Computed values

r2SCAN predicts that an O atom (bonded to 1 In and 3 Zn; 2.67 Å from the defect) at an O vacancy holding two H (charge 0; as two H on metals; the missing O was bonded to 1 In and 3 Zn; nearest metals Zn at 1.9 Å, Zn at 2.0 Å, In at 2.1 Å, Zn at 2.7 Å and Zn at 2.9 Å) in a-InZnO (In:Zn = 1:2) (remark: such values missed their lab check; a learned potential made the glass) has a ¹⁷O quadrupole coupling C_Q (eQV_zz/h) of -2.42 MHz and a η_Q of 0.37.
LAK on r²SCAN geometries gives an O atom (bonded to 2 In, 1 Ga and 1 Zn; 3.82 Å from the defect) at interstitial H (charge +1; as a hydroxyl; nearest metals Zn at 2.4 Å, In at 2.5 Å, Zn at 2.7 Å, In at 2.7 Å and Ga at 3.0 Å) in amorphous phase of In-Ga-Zn-O with 2:1:3 cation stoichiometry (remark: such values missed their lab check; a learned potential made the glass; includes a lasting rearrangement of the glass) a ¹⁷O quadrupole coupling C_Q (eQV_zz/h) of 3.41 MHz.
r²SCAN with semicore states predicts that an O atom (bonded to 2 In and 2 Zn at 1.88 to 2.23 Å) in amorphous In-Zn oxide (In:Zn = 1:1) (defect-free, quenched sample 6) (remark: such values missed their lab check; a learned potential made the glass) has a ¹⁷O quadrupole coupling C_Q (eQV_zz/h) of -1.27 MHz.
LAK on r²SCAN geometries gives an O atom (bonded to 3 Ga and 1 Zn; to 2 Ga and 1 Zn without the defect; 3.43 Å from the defect) at interstitial H (charge -1; as a hydroxyl; nearest metals Ga at 2.4 Å, Ga at 2.5 Å, Ga at 2.6 Å, Ga at 3.0 Å and In at 3.1 Å) in amorphous phase of In-Ga-Zn-O with 1:4:1 cation stoichiometry (remark: such values missed their lab check; a learned potential made the glass; metals trap two of the electrons, and in HSE06 such forms are almost never as stable as charge +1) a ¹⁷O quadrupole coupling C_Q (eQV_zz/h) of -2.27 MHz.
HSE06 on r²SCAN geometries predicts that an O atom (bonded to 1 In, 2 Ga and 1 Zn; 2.67 Å from the defect) at interstitial H (charge -1; as H on metal; nearest metals Ga at 1.6 Å, Zn at 2.1 Å, In at 2.8 Å, Zn at 3.0 Å and Zn at 3.2 Å) in amorphous In-Ga-Zn oxide (In:Ga:Zn = 1:2:1) (remark: such values missed their lab check; a learned potential made the glass; usually not the lowest form at this charge) has a ¹⁷O quadrupole coupling C_Q (eQV_zz/h) of 3.27 MHz.
LAK on r²SCAN geometries predicts that an O atom (bonded to 1 In and 2 Ga; 2.93 Å from the defect) at an O vacancy (charge 0; the missing O was bonded to 1 In and 2 Ga; nearest metals Ga at 1.2 Å, In at 2.2 Å, Ga at 2.6 Å, Ga at 2.8 Å and Ga at 3.5 Å) in a-InGaO (In:Ga = 1:2) (remark: such values missed their lab check; a learned potential made the glass) has a ¹⁷O quadrupole coupling C_Q (eQV_zz/h) of 4.63 MHz.
HSE06 on r²SCAN geometries gives an O atom (bonded to 1 In, 1 Ga and 2 Zn; 2.62 Å from the defect) at an O vacancy holding one H (charge -1; as H on metal; the missing O was bonded to 1 In, 1 Ga and 2 Zn; nearest metals Ga at 1.8 Å, Zn at 1.8 Å, In at 2.4 Å, Zn at 2.4 Å and Ga at 2.6 Å) in amorphous phase of In-Ga-Zn-O with 3:2:1 cation stoichiometry (remark: such values missed their lab check; a learned potential made the glass; it may ionize in a larger cell; metals trap two of the electrons, and in HSE06 such forms are almost never as stable as charge +1) a ¹⁷O quadrupole coupling C_Q (eQV_zz/h) of 1.76 MHz.
LAK on r²SCAN geometries gives an O atom (bonded to 3 Ga at 1.87 to 2.06 Å) in a-GaZnO (Ga:Zn = 5:1) (defect-free, quenched sample 3) (remark: such values missed their lab check; a learned potential made the glass) a ¹⁷O quadrupole coupling C_Q (eQV_zz/h) of 4.71 MHz.